Task: estimate the r²SCAN+rVV10 result for the band of the Si-O stretch of OH bonded to Si (the higher in wavenumber of 2 such; one mode per cell) at the reacting site before the step Zn-O-H* + Hf(NMe2)4 → Zn-O-Hf(NMe2)3* + HNMe2 (earlier: ZnMe2 binds at O-H and loses Me as CH4, then H2O replaces the grafted group's Me with OH, releasing CH4) on α-cristobalite SiO<sub>2</sub>(101) with a single-silanol density of 4.9 nm⁻² (supercell cross-section 1.6 nm²) (remark: such values missed their lab check in r2SCAN+rVV10).
Answer: harmonic wavenumber 983 cm⁻¹ and harmonic frequency with H replaced by D 978 cm⁻¹